Simulation summary

The complex formed by a Cu-on-Zn substitution and a Ga-on-Zn substitution in wurtzite ZnO (charge +1, spin 1/2, about C1 symmetry, nucleus: Zn with 4 O at 1.96 to 1.99 Å, 3.17 Å from the atom with the most spin) was studied in HSE06 (remark: the isotropic part lacks core polarization), where its a_iso(⁶⁷Zn) equals -1.57 MHz and its axial hyperfine parameter b(⁶⁷Zn) (where A∥ = a + 2b) equals -0.20 MHz.